First-principles data

At the HSE06 level, AlCuPtRu (space group Pmmm, no. 47) shows a transverse sound velocity vt of the polycrystalline aggregate of 2.645 km s⁻¹ and a ΘD (elastic) of 372.9 K.